DFT results

When Mn<sub>2</sub>NiPd (space group P4/mmm, no. 123) is calculated with BEEF-vdW, the computed band-gap energy is 0.00 eV. When the (11-20) surface plane of BaCuSi (space group P-6m2, no. 187) (thickness t = 10.3 Å) is calculated with DFT-PBEsol, the computed band-gap energy is 0.00 eV. When RbLiZnS2 (space group I-4m2) is calculated with DFT-HSE06, the computed band-gap energy is 3.65 eV. We ran DFT-HSE06 on Ba<sub>2</sub>ZnPAs (space group P2<sub>1</sub>/m, no. 11) and found that its computed band-gap energy is 1.02 eV. We ran r²SCAN-L on the (110) surface plane of fluorite PaO<sub>2</sub> (thickness t = 7.6 Å) and found that its computed band-gap energy is 0.00 eV. We ran DFT-r2SCAN on Co<sub>2</sub>Cu<sub>5</sub> (space group Immm, no. 71) and found that its computed band-gap energy is 0.00 eV. We ran HSE12s on a (100)-oriented BaPdGeSi₂ surface (space group I4mm) (t_film = 8.8 Å) and found that its computed band-gap energy is 0.00 eV. When a two-dimensional crystal of Ga<sub>4</sub>TeS<sub>3</sub> (space group Cm, no. 8) (2 layers thick) is calculated with rVV10, the computed band-gap energy is 0.79 eV. We ran HISS on the (110) surface plane of FeRhCoGa (space group F-43m, no. 216) (thickness t = 4.1 Å) and found that its computed band-gap energy is 0.00 eV. We ran DFT-HSE06 on the (100) surface plane of BaAuAl<sub>2</sub>Ge (space group I4mm, no. 107) (thickness t = 13.3 Å) and found that its computed band-gap energy is 0.00 eV. When a two-dimensional crystal of GaSF (space group R3m, no. 160) (thickness 1 layer) is calculated with HISS, the computed band-gap energy is 5.34 eV. We ran DFT-HSE06 on the (100) surface plane of CrP<sub>2</sub> (space group C2/m, no. 12) (thickness t = 7.1 Å) and found that its computed band-gap energy is 0.00 eV.